Calculated properties

Formula & Case & Theory & Remark & log10 of the uptake rate ratio of Mo(110) to SiOCH at 250 °C & log10 of the uptake rate ratio of Mo(110) to SiOCH at 350 °C \\
\hline
adsorbate-free Mo(110) against model SiOCH (methylated a-SiO$_2$, 2.8 Si-bound CH$_3$ and 1.4 OH per square nanometre) & initial uptake of bis(ethylcyclopentadienyl)ruthenium after the inhibitor bis(dimethylamino)dimethylsilane (100 Pa; a layer with a one-molecule gap in each cell wherever it stays, which leaves SiOCH with none), gas-phase precursor at a pressure of 10 Pa & transition-state theory on rev-vdW-DF2//r2SCAN+rVV10 (no better than guessing on published processes) & this method missed its lab check on sticking probabilities; first steps on ideal surfaces, not a film's selectivity; one patch of a glass that a learned potential made; the slab may have a lower form; this approach missed its lab check on selectivity; uptake on Mo(110) may be too high; uptake on SiOCH may be too high & 17.8 & 15.0 \\